Computed values

HSE06 run on PtPd2Te6 (P-3m1), neutral C interstitial, 36-atom cell finished: electronic DOS in a window of about ±0.4 eV centered on the Fermi energy = 0.342 states/eV per atom
r2SCAN run on hafnium(IV) sulfide, sheet finished: valence band maximum below the vacuum level = 6.73 eV
r2SCAN run on As4BGa3 (P1), neutral vacant Ga site (site 3 of 3), 32 atoms per supercell finished: average outward breathing displacement of the defect's nearest neighbours = -0.237 Å, maximum atomic displacement in the host lattice = 0.333 Å
HSE03 run on CScSnZr (11-20) (P-6m2), film thickness 5.0 Å finished: work function φ = 3.21 eV